First-principles data

According to OFR2, Ba$_{2}$Pt$_{2}$Pd$_{2}$Sb$_{3}$ (space group I-4m2, #119) has a volume of 25.0 A^3/atom.
According to SevenNet-0 (machine-learned potential), Sr$_{2}$OSe (space group P4/nmm, #129) has a volume of 25.5 A^3/atom.
At the N12 level, ordered Sn$_{0.25}$Ge$_{0.75}$Te (space group R-3m, #166) shows a volume of 27.1 A^3/atom.
According to HISS, Sc$_{3}$Ag$_{2}$ (space group I4/mmm, #139) has a volume of 21.5 A^3/atom.